Zr2TaRu6Sn3 [Cmmm]; GGA-PBEsol; V/N: 16 Å3/atom
MoTiCN [R3m], at 7.5 GPa; HSE; electronic density of states near the Fermi level (within about 0.2 eV): 0.277 states/eV per atom; Fermi-surface average of vF: 6.959 10⁵ m/s